{"compound": "C4H5LiO6", "space_group": "P21", "system": "electrons", "method": "r2SCAN+SOC", "remark": "The electrons are so heavy that they may hop rather than move in bands, which the calculation assumes", "Seebeck coefficient S at room temperature and doping concentration 1e+18 cm⁻³ [μV K⁻¹]": -788, "Seebeck coefficient S at room temperature and doping concentration 1e+19 cm⁻³ [μV K⁻¹]": -590, "Seebeck coefficient S at room temperature and doping concentration 1e+20 cm⁻³ [μV K⁻¹]": -392, "Seebeck coefficient S at room temperature and doping concentration 1e+21 cm⁻³ [μV K⁻¹]": -195}
{"compound": "KO8P2Sb", "space_group": "R-3", "system": "n-type carriers", "method": "HSE06+SOC", "Seebeck coefficient S at T = 900 K and doping concentration 1e+18 cm⁻³ [μV K⁻¹]": -633, "Seebeck coefficient S at T = 900 K and doping concentration 1e+19 cm⁻³ [μV K⁻¹]": -435, "Seebeck coefficient S at T = 900 K and doping concentration 1e+20 cm⁻³ [μV K⁻¹]": -242, "Seebeck coefficient S at T = 900 K and doping concentration 1e+21 cm⁻³ [μV K⁻¹]": -69}